First-principles data

binary-encounter-Bethe (BEB) theory on G0W0 levels//ωB97X-D3(BJ) predicts that gaseous AsOCl2 (name: dichlorooxoarsenic) (remark: not checked against measurements) has a σ_ion (total, electron impact, 12 eV) of 0.0854 Å², a σ_ion (total, electron impact, 15 eV) of 1.26 Å², a σ_ion (total, electron impact, 20 eV) of 3.95 Å², a σ_ion (total, electron impact, 30 eV) of 7.66 Å², a σ_ion (total, electron impact, 50 eV) of 10.8 Å² and a σ_ion (total, electron impact, 70 eV) of 11.4 Å².